Calculated properties

* Sr3Al2Ge2 (space group Immm), -1.5% biaxial strain in the (100) plane: DFT (PBEsol) calculated E_gap 0.00 eV
* SnZrSe2S2 (space group P-4), at 6 GPa: DFT (r2SCAN) lattice parameter along the a axis 5.293 angstrom, c lattice constant 10.70 angstrom, calculated density 4.785 g/cm³, mean nearest-neighbour (NN) spacing 2.440 angstrom, shortest Se–neighbor distance in the first coordination shell 2.511 angstrom, d_max from Se to its first coordination shell 2.511 angstrom
* AuRh5 (space group P4/mmm): PBEsol+SOC N(E) within ~0.2 eV of E_F 1.351 states/eV per atom
* SnLa4PTe2 (space group P2/m): hybrid DFT (HSE06) N(E) within ~0.2 eV of E_F 0.303 states/eV per atom, shear modulus (VRH average) 34.12 GPa, VRH-averaged elastic modulus E 85.66 GPa, Poisson's ratio ν_H in the Hill approximation 0.255, polycrystalline longitudinal elastic wave velocity v_l 4.131 km/s, polycrystalline transverse sound velocity 2.368 km/s